First-principles data

When vacancy-assisted diffusion of substitutional Au on Ta sites in rock-salt tantalum(IV) carbide (Fm-3m) (path: the lowest for long-range travel) is calculated with GGA-PBEsol (remark: a rival form or path lies close; not checked against measurements), the migration volume (positive if pressure raises the barrier) is 3.9 Å^3, the strain derivative of the migration barrier for biaxial strain in the (001) plane (tensile positive), minimum over orientations is -242 meV/%, the maximum ∂Em/∂ε_biax over orientations, (001) plane, tensile strain positive is -74 meV/%, the (∂Em/∂ε)_min over orientations, uniaxial stress along [100], tension positive is -117 meV/% and the (∂Em/∂ε)_max over orientations, uniaxial stress along [100], tension positive is 28 meV/%.
When the splitting of surface-bound HCOOH into surface-bound HCOO and one hydrogen adatom on rhodium (111) precovered with methylcyclopentadienyl at an areal density of 1.9 nm⁻² (simulation cell of 1.57 nm² in the surface plane) is calculated with RPBE//rev-vdW-DF2 (remark: any barrier to entering the layer is left out), the Ea,app (from the gas-phase reactant) is 0.44 eV.
When the reaction O-H* + O-Ti(OEt)3* → (O)2Ti(OEt)2* + EtOH (later ligand exchange; following O-H* + Ti(OEt)4 → O-Ti(OEt)3* + EtOH; the grafted Ti is bonded to one O of the surface) on amorphous SiO2 with 4.1 OH per nm² (1.45 nm² cell) is calculated with RPBE//r2SCAN+rVV10 (remark: r2SCAN+rVV10 missed its lab check on barriers; may be largely strain; one patch of a glass that a learned potential made), the activation energy is 1.12 eV, the reverse activation barrier Ea,r with respect to the adsorbed products is 0.55 eV and the overall barrier Eb (biggest climb from any state to a downstream state, up to and including desorption) is 1.12 eV.
We ran HSE06 + one-dimensional multiphonon theory on Te replacing O (Te_O) in bixbyite diindium trioxide (μ_tot(q = +5) = 1 μB, μ_tot(q = +4) = 0 μB) (remark: one charge is never the lowest (negative U); it has rearranged away from the named sites; an unsure charge correction; from an extrapolated curve; other routes probably dominate; depends on where the coupling is taken; such values missed their lab check badly, and real capture can be far faster) and found that its direct multiphonon electron capture cross-section at 300 K, charge state +5 is 3.2e-17 cm², its direct multiphonon electron capture cross-section at 150 K, charge state +5 is 5.3e-18 cm², its direct multiphonon electron capture cross-section at 450 K, charge state +5 is 1.4e-16 cm², its electron capture coefficient Cn at 300 K by direct multiphonon capture, initial charge state +5 is 7.9e-10 cm³/s and its Eσ for electron capture near 300 K, initial charge state q = +5 is 0.09 eV.
We ran r2SCAN+rVV10 on the reaction N(surface) + 3 HBr(g) → 3 Br(surface) + NH3(g) on initially clean (10-10) surface of GaN after 2.0 N per nm² have each been replaced by 3 Br (lateral cell area of 0.99 nm²) (remark: not checked against measurements) and found that its ΔEr averaged over coverage from 0 to this value is -4.56 eV and its mean reaction energy between 1.0 nm⁻² and this coverage is -4.36 eV.
We ran DD-PBE0 on HSE06 geometries on Cr replacing B (Cr_B) in boron nitride (F-43m) (charge -1, spin 2, about Cs symmetry, nucleus: B with 4 N at 1.50 to 1.59 Å, 2.59 Å from the atom with the most spin) (remark: the sign means little, as η is near 1) and found that its CQ(¹¹B) is -0.56 MHz.
We ran r2SCAN+rVV10 on a single W adatom on one pseudomorphic layer of Cu grown on Ir(111) (remark: this method missed its lab check on metal adatoms; the adatom is metastable, as it's lower once it enters or rearranges the surface; it's partly embedded in the top layer; the added element's arrangement is assumed) and found that its adsorption energy relative to the free atom (negative = bound) is -5.286 eV.
When the band of the antisymmetric N-C stretch of CH3 bonded to N (mixed with the rock of CH3 bonded to N; 2 modes per cell) at the reacting site after the step Si-H* + Hf(NMe2)4 → Si-Hf(NMe2)3* + HNMe2 on 4H-SiC(0001):H (1 H per top Si) (lateral cell size 1.0 nm²) is calculated with GGA-PBEsol (remark: not checked against measurements; the product may have lower forms), the infrared intensity per cell for polarization perpendicular to the surface is 0.0 km/mol.
We ran r²SCAN on the Si→C substitution at the coincident-site-lattice interface of C54 TiSi2(001) and Ru(0001) (1 solute atom per 0.79 nm², 1:3 surface cell match, 29.9° rotation, Ru strained by 2% and 1.4%, a < b < c setting) (remark: not checked against measurements; an idealized interface, with no sites tried inside the Ru; may depend strongly on the coverage; the conductor would break within itself first) and found that its free-surface segregation energy from its most stable form, off the lattice sites beside an empty Si site, in bulk TiSi2 (negative if bound) (solute on the Ru fracture surface) is -2.50 eV.
When α-In2Se3-type monolayer In2Se2Te (Se-In-Te-In-Se, bottom to top) (homogeneous polarization reversal with the lattice held fixed, at the saddle point) is calculated with r2SCAN+rVV10 (remark: not checked against measurements), the shortest indium–selenium distance for 4-coordinate indium is 2.64 Å, the distance from 4-coordinate In to its farthest Se neighbor is 2.68 Å, the In–Te separation, In with coordination 4 is 2.72 Å, the shortest indium–selenium distance for 6-coordinate indium is 2.67 Å, the distance from 6-coordinate In to its farthest Se neighbor is 2.72 Å and the shortest indium–tellurium distance for 6-coordinate indium is 2.98 Å.
When Cu replacing Pt (Cu_Pt) in platinum dialuminide (Fm-3m) is calculated with RPBE on r2SCAN geometries (remark: not checked against measurements), the solution energy of Cu relative to bulk Cu and bulk Pt is 2.09 eV.
When an O atom (bonded to 4 Zn; 3.84 Å from the defect) at an O vacancy with one H 2.1 Å away (charge -1; as H on metal; the missing O was bonded to 1 Ga and 3 Zn; the metals nearest to the vacant site are Ga at 1.5 Å, Zn at 1.7 Å, Zn at 1.8 Å, Zn at 2.0 Å and Zn at 3.3 Å) in amorphous In-Ga-Zn oxide (In:Ga:Zn = 1:1:2) is calculated with r²SCAN (remark: such values missed their lab check; a learned potential made the glass; it may ionize in a larger cell; metals trap two of the electrons, and in HSE06 such forms are almost never as stable as charge +1), the ¹⁷O quadrupole coupling constant (C_Q) is 2.71 MHz and the electric-field-gradient (EFG) asymmetry η is 0.76.